1. ordered In0.5Al0.5N (I-42d, tetragonal): r²SCAN+rVV10 magnetic moment 0.0 μB/atom
2. topaz (Al2SiO4F2): r²SCAN magnetic moment 0.0 μB/atom
3. Ni5AlSiTe2 (I4mm, tetragonal): r²SCAN magnetic moment 0.0 μB/atom
4. Tl2Ba3O6 (I4/mmm, tetragonal): r²SCAN magnetic moment 0.0 μB/atom
5. Al4Si (I4/m, tetragonal): r²SCAN magnetic moment 0.0 μB/atom
6. BaAl2As2 (P21/c, monoclinic): LDA magnetic moment 0.0 μB/atom
7. K3Cu2Au11 (C2/m): r²SCAN magnetic moment 0.0 μB/atom
8. Mg3MoN4 (Pmn21): r²SCAN magnetic moment 0.0 μB/atom
9. Li6MgTe4 (P42/nmc, tetragonal): r²SCAN magnetic moment 0.0 μB/atom
10. LuAlO3 (R3c): r²SCAN magnetic moment 0.0 μB/atom
11. NaHf4Cu2Si4P2Se2Cl (I4/mmm, tetragonal): r²SCAN+rVV10 magnetic moment 0.0 μB/atom
12. LuRu2P2 (I4/mmm, tetragonal): r²SCAN magnetic moment 0.0 μB/atom
13. NaLi2Ti6B14 (R-3m): r²SCAN magnetic moment 0.0 μB/atom
14. Zn4Ta2O9 (P-3c1, trigonal): r²SCAN+rVV10 magnetic moment 0.0 μB/atom
15. MgFeGe2O6 (R3, rhombohedral): HSE06 magnetic moment 0.0 μB/atom
16. Ti2CuHg (P4mm, tetragonal): r²SCAN (remark: the magnetic order is undecided) magnetic moment 0.1 μB/atom